Calculated properties

Formula; Symmetry; Functional; Mean density of states in a window of roughly ±0.2 eV centred on E_F [states/eV per atom]
Hf₂Mo₃; R3̄m; LDA; 0.834